Task: estimate the DFT-PBEsol result for TaSbO$_{5}$ [P2/m].
Answer: mean electron effective mass 0.42 m_e

Task: estimate the DFT-PBEsol result for SnSi$_{4}$C$_{5}$ [Imm2] (+1% biaxial strain parallel to (001)) (remark: doubtful).
Answer: mean electron effective mass 0.33 m_e

Task: estimate the DFT-PBEsol result for Y$_{2}$InGaO$_{6}$ [P-6m2].
Answer: mean electron effective mass 0.37 m_e

In the lab, unstrained TiO2 (anatase, I41/amd) shows an electron mass of 1 m_e (smallest effective mass, slightly oxygen-deficient).
Task: estimate the GFN1-xTB (tight binding) result for brookite TiO2 [Pbca] (-3% uniaxial strain along [010]) (remark: doubtful).
Answer: mean electron effective mass 2.76 m_e